DFT results

With GGA-PBEsol, we obtain for ordered Mg0.2Zn0.8O (#156) (biaxial ε∥ = +1%, (0001) plane) a strain normal to the (0001) plane of -1.075 %. With GGA-PBE, we obtain for TiAl (P-6m2) (+3% biaxial strain in the (0001) plane) a strain normal to the (0001) plane of -1.931 %. Calculations on ordered Ge0.5Si0.5O2 (#150) (biaxial ε∥ = -1.6%, (0001) plane) with r²SCAN yield a strain normal to the (0001) plane of 0.479 %. With PBE+D3(BJ), we obtain for Pt3SSe5 (R3) (+3% biaxial strain in the (0001) plane) a strain normal to the (0001) plane of -3.924 %. Calculations on ZnSnO3 (R3c) (-1.2% biaxial strain in the (0001) plane) with GGA-PBE yield a strain normal to the (0001) plane of 1.121 %. With r²SCAN, we obtain for MgZn2O3 (P3m1) (+1.5% biaxial strain in the (0001) plane) a strain normal to the (0001) plane of -1.748 %. Calculations on TiTaAl2 (#156) (biaxial ε∥ = -1.2%, (0001) plane) with GGA-PBE yield a strain normal to the (0001) plane of 0.679 %. With GGA-PBE, we obtain for BePdF6 (R-3) (-1.2% biaxial strain in the (0001) plane) a strain normal to the (0001) plane of 0.762 %. Calculations on epsilon-tantalum mononitride (#189) (biaxial ε∥ = +2%, (0001) plane) with GGA-PBEsol yield a strain normal to the (0001) plane of -0.870 %. With GGA-PBE, we obtain for wurtzite gallium(III) phosphide (biaxial ε∥ = -0.5%, (0001) plane) a strain normal to the (0001) plane of 0.176 %. With GGA-PBE, we obtain for In2GaP3 (P3m1) (+2% biaxial strain in the (0001) plane) a strain normal to the (0001) plane of -1.020 %. Calculations on ZrSiC2 (#156) (biaxial ε∥ = +1%, (0001) plane) with GGA-PBEsol yield a strain normal to the (0001) plane of -0.643 %. With GGA-PBEsol, we obtain for CdZnSe2 (P3m1) (-0.5% biaxial strain in the (0001) plane) a strain normal to the (0001) plane of 0.371 %. With GGA-PBEsol, we obtain for wurtzite GaSb (P63mc) (-1% biaxial strain in the (0001) plane) a strain normal to the (0001) plane of 0.363 %. With r²SCAN, we obtain for BaTiTe3 (#194) (biaxial ε∥ = +2%, (0001) plane) a strain normal to the (0001) plane of -1.077 %. With GGA-PBEsol, we obtain for La2ScAlO6 (R-3) (+2% biaxial strain in the (0001) plane) a strain normal to the (0001) plane of -1.261 %. Calculations on Li2Zn2PAs (R3m) (+2.4% biaxial strain in the (0001) plane) with GGA-PBE yield a strain normal to the (0001) plane of -0.983 %. Calculations on Zn4S3O (#156) (biaxial ε∥ = -1%, (0001) plane) with GGA-PBEsol yield a strain normal to the (0001) plane of 0.736 %. Calculations on CuPt-ordered In0.5Ga0.5As (biaxial ε∥ = -1.5%, (0001) plane) with GGA-PBEsol yield a strain normal to the (0001) plane of 0.870 %. With GGA-PBEsol, we obtain for LiRh (#187) (biaxial ε∥ = -3%, (0001) plane) a strain normal to the (0001) plane of 0.824 %. Calculations on Ti2Cr2AlN3 (P63mc) (-4.5% biaxial strain in the (0001) plane) with GGA-PBE yield a strain normal to the (0001) plane of 2.972 %. Calculations on ordered W0.5Mo0.5Se2 (#187) (biaxial ε∥ = +2%, (0001) plane) with rev-vdW-DF2 yield a strain normal to the (0001) plane of -0.929 %. Calculations on AgLaNCl (#160) (biaxial ε∥ = +1%, (0001) plane) with GGA-PBEsol yield a strain normal to the (0001) plane of -1.092 %. With GGA-PBE, we obtain for 51R-carborundum (biaxial ε∥ = -0.8%, (0001) plane) a strain normal to the (0001) plane of 0.155 %.